DFT results

[PBEsol on HSE06 geometries] corundum (Al2O3), Mn dopant on an Al site (Mn(Al)), charge 0, spin 2, about C1 symmetry, nucleus: O with 3 Al at 1.83 to 1.97 Å and 1 Mn at 2.07 Å, 2.07 Å from the atom with the most spin: ¹⁷O hyperfine coupling (A_xx + A_yy + A_zz)/3 = -10.4 MHz, anisotropic ¹⁷O hyperfine coupling constant b (A∥ = a + 2b) = -1.77 MHz, C_Q(¹⁷O) = 2.34 MHz, Voronoi spin population of the atom = 0.060 electrons
[r2SCAN on HSE06 geometries] monoclinic HfO2 (P21/c), La-La pair (La(Hf)–La(Hf)), charge -1, spin 1/2, about C1 symmetry, nucleus: O with 2 Hf at 2.15 to 2.16 Å and 1 La at 2.54 Å, with the most spin (remark: this charge is never the stable one; in a test radical the isotropic part was over 25% off the all-electron value): ¹⁷O hyperfine coupling (A_xx + A_yy + A_zz)/3 = -89.7 MHz, anisotropic ¹⁷O hyperfine coupling constant b (A∥ = a + 2b) = -111 MHz
[r2SCAN on HSE06 geometries] m-O2Zr, Ca-F pair (Ca(Zr)–F(O)), charge 0, spin 1/2, on the O site with 3 Zr at a mean 2.09 Å, about C1 symmetry, nucleus: O with 1 O at 2.13 Å and 4 Zr at 2.22 to 2.35 Å, 2.13 Å from the atom with the most spin (remark: this charge is never the stable one; in a test radical the isotropic part was over 25% off the all-electron value): ¹⁷O hyperfine coupling (A_xx + A_yy + A_zz)/3 = -82.8 MHz, anisotropic ¹⁷O hyperfine coupling constant b (A∥ = a + 2b) = -58.4 MHz
[PBEsol on HSE06 geometries] ordered Hf0.5Zr0.5O2 (Pc), F-Ti pair (F(O)–Ti(Hf)), polar orthorhombic phase, Hf and Zr in alternate (001) planes, charge -1, spin 1, on the O site with 2 Hf and 1 Zr at a mean 2.11 Å, about C1 symmetry, nucleus: O with 2 Zr at 2.11 to 2.18 Å, 1 Ti at 2.16 Å and 1 Hf at 2.17 Å, 2.16 Å from the atom with the most spin: ¹⁷O hyperfine coupling (A_xx + A_yy + A_zz)/3 = 2.45 MHz, anisotropic ¹⁷O hyperfine coupling constant b (A∥ = a + 2b) = 0.73 MHz, C_Q(¹⁷O) = -0.96 MHz, Voronoi spin population of the atom = 0.031 electrons